[PET-OMAD-S+D3(BJ) (machine-learned potential)] ZnSiAsP [I2₁2₁2₁, no. 24], 1/1 superlattice: ΔHf = -0.20 eV atom⁻¹
[MACE-MPA-0 (machine-learned potential)] YSi₃ [Cmcm, no. 63]: ΔHf = -0.33 eV atom⁻¹
[r2SCAN meta-GGA] MnNi5 [Amm2]: ΔHf = -0.05 eV atom⁻¹
[GGA-PBEsol] KRbBr₂F₂ [Cmme, no. 67], 2/2 superlattice: ΔHf = -1.91 eV atom⁻¹
[GGA-PBEsol] VMoB3 [Amm2], 1 + 1 superlattice: ΔHf = -0.67 eV atom⁻¹
[DFT-LDA] Ti₂Ni [I4/mmm, no. 139] (remark: doubtful: it includes the strain energy of another functional's geometry): ΔHf = -0.31 eV atom⁻¹ [observed: Ti2Ni (Fd-3m): formation enthalpy = -20 kcal/mol (298 K)]
[MS2] Ba2CPNIBr [Cm], 1 + 1 superlattice: ΔHf = -1.28 eV atom⁻¹
[r2SCAN meta-GGA] Mg₄ZnHgAs₄ [P3m1, no. 156], 2/2 superlattice: ΔHf = -0.51 eV atom⁻¹
[HSE06 hybrid DFT] MgAlGaSe₄ [P222, no. 16], 3/3 superlattice: ΔHf = -1.02 eV atom⁻¹
[SCAN+rVV10] Zr₃N [R3̄c, no. 167] (remark: doubtful: it includes the strain energy of another functional's geometry): ΔHf = -1.09 eV atom⁻¹
[r2SCAN meta-GGA] Ge₄N₄SO [Cm, no. 8] (remark: doubtful: two programs disagree under PBEsol): ΔHf = -0.46 eV atom⁻¹
[r2SCAN meta-GGA] Ag₈InSbBi₂ [P4̄m2, no. 115], 2/2 superlattice: ΔHf = 0.10 eV atom⁻¹
[BEEF-vdW] AgCu₂ [Cmcm, no. 63] (remark: doubtful: it includes the strain energy of another functional's geometry): ΔHf = 0.12 eV atom⁻¹
[MACE-MPA-0 (machine-learned potential)] Pd₄Au [Immm, no. 71]: ΔHf = -0.03 eV atom⁻¹
[PBEsol+D3(BJ)] CuInSeS [Pmm2, no. 25], 1/1 superlattice: ΔHf = -0.44 eV atom⁻¹
[MS-B86bl] Zr₆CN [P312, no. 149] (remark: doubtful: it includes the strain energy of another functional's geometry): ΔHf = -0.67 eV atom⁻¹